DFT results

- amorphous InGaZnO4 (cooled at 270 K/ps), H atom (neighbours Ga at 1.71 Å (which has 3 O), Zn at 1.76 Å (3 O); nearest O at 2.60 and 2.73 Å) at an O vacancy holding one H (charge 0; as H on metal; the missing O was bonded to 1 In, 1 Ga and 2 Zn; nearest metals Ga at 1.8 Å, Zn at 2.1 Å, In at 2.4 Å, Zn at 2.6 Å and Ga at 2.6 Å): r2SCAN (remark: a learned potential made the glass; this form is never the stable one in HSE06) net s spin on the atom (in its PAW sphere) 0.007 electrons
- amorphous In-Ga-Zn-O (In:Ga:Zn = 1:1:2), Ga atom (neighbours O at 1.78, 1.83, 1.86 and 1.90 Å; nearest metal Ga at 2.78 Å; 2.56 Å from the defect) at interstitial H (charge 0; as H on metal; nearest metals Zn at 1.7 Å, Zn at 2.0 Å, Ga at 2.6 Å, Ga at 3.3 Å and In at 3.3 Å): HSE06 on r²SCAN geometries (remark: a learned potential made the glass; the structure isn't a minimum in HSE06; this form is never the stable one in HSE06) net s spin on the atom (in its PAW sphere) -0.003 electrons, net p spin on the atom (in its PAW sphere) -0.004 electrons, net d spin on the atom (in its PAW sphere) 0.000 electrons
- amorphous In-Ga-Zn oxide (In:Ga:Zn = 2:1:3), In atom (neighbours O at 2.09, 2.20, 2.24, 2.27 and 2.31 Å; nearest metal Zn at 2.96 Å; 1.83 Å from the defect) at an O vacancy holding one H (charge 0; as H on metal; the missing O was bonded to 2 In, 1 Ga and 1 Zn; nearest metals In at 1.7 Å, In at 1.8 Å, Ga at 2.5 Å, Zn at 2.6 Å and Zn at 3.2 Å): HSE06 on r²SCAN geometries (remark: a learned potential made the glass; this form is never the stable one in HSE06) net s spin on the atom (in its PAW sphere) 0.056 electrons, net p spin on the atom (in its PAW sphere) 0.049 electrons, net d spin on the atom (in its PAW sphere) 0.017 electrons
- indium zinc oxide (amorphous, 5 In per 1 Zn), O atom (neighbours In at 2.15 Å (which has 6 O), In at 2.18 Å (5 O), In at 2.20 Å (4 O), In at 2.56 Å (6 O); 3.33 Å from the defect) at an O vacancy (charge +1; the missing O was bonded to 3 In; nearest metals In at 2.1 Å, In at 2.5 Å, In at 2.6 Å, In at 3.1 Å and In at 3.3 Å): HSE06 on r²SCAN geometries (remark: a learned potential made the glass; it may ionize in a larger cell; this form is never the stable one in HSE06) net s spin on the atom (in its PAW sphere) 0.009 electrons, net p spin on the atom (in its PAW sphere) 0.050 electrons
- indium zinc oxide (amorphous, 1 In per 3 Zn), In atom (neighbours O at 2.14, 2.17, 2.17, 2.21 and 2.26 Å; nearest metal Zn at 3.14 Å; 2.0 Å from the defect) with the most spin in its sphere at an O vacancy (charge +1; the missing O was bonded to 2 In and 2 Zn; nearest metals In at 2.0 Å, Zn at 2.4 Å, In at 2.5 Å, Zn at 2.7 Å and Zn at 2.8 Å): LAK on r²SCAN geometries (remark: a learned potential made the glass; it may ionize in a larger cell; this form is never the stable one in HSE06) net s spin on the atom (in its PAW sphere) 0.069 electrons, net p spin on the atom (in its PAW sphere) 0.054 electrons, net d spin on the atom (in its PAW sphere) 0.007 electrons
- a-Ga2O3, Ga atom (neighbours O at 1.83, 1.88, 1.93, 1.95 and 2.14 Å; nearest metal Ga at 2.91 Å; 3.73 Å from the defect) at interstitial H (charge 0; as a hydroxyl; nearest metals Ga at 2.2 Å, Ga at 2.6 Å, Ga at 2.7 Å, Ga at 2.7 Å and Ga at 2.7 Å): r2SCAN (remark: a learned potential made the glass; this form is never the stable one in HSE06) net s spin on the atom (in its PAW sphere) -0.001 electrons, net p spin on the atom (in its PAW sphere) -0.002 electrons, net d spin on the atom (in its PAW sphere) 0.000 electrons
- amorphous In-Ga-Zn oxide (In:Ga:Zn = 3:1:1), O atom (neighbours In at 2.03 Å (which has 4 O), In at 2.08 Å (4 O), In at 2.16 Å (6 O); 3.47 Å from the defect) at an O vacancy (charge +1; the missing O was bonded to 3 In and 1 Ga; nearest metals Ga at 1.7 Å, In at 2.2 Å, In at 2.5 Å, In at 2.9 Å and In at 3.4 Å): r2SCAN (remark: a learned potential made the glass; this form is never the stable one in HSE06) net s spin on the atom (in its PAW sphere) 0.006 electrons, net p spin on the atom (in its PAW sphere) 0.062 electrons
- amorphous In-Zn oxide (In:Zn = 1:5), O atom (neighbours Zn at 1.92 Å (which has 4 O), Zn at 1.99 Å (4 O), Zn at 2.01 Å (4 O), In at 2.21 Å (5 O); 2.47 Å from the defect) at interstitial H (charge 0; as H on metal; nearest metals Zn at 1.7 Å, Zn at 1.8 Å, Zn at 2.9 Å, Zn at 3.2 Å and Zn at 3.2 Å): r2SCAN (remark: a learned potential made the glass; this form is never the stable one in HSE06) net s spin on the atom (in its PAW sphere) 0.004 electrons, net p spin on the atom (in its PAW sphere) 0.085 electrons